Computed values

1. Ca$_{5}$Mn$_{3}$Cl$_{16}$ (Cm): r2SCAN+U+rVV10 mean atomic volume 26.4 Å³ per atom
2. Ni$_{2}$AgIn$_{2}$ (P4/mbm): r²SCAN distance between the nearest nickel and indium atoms 2.59 angstrom, distance between the nearest nickel and silver atoms 2.82 angstrom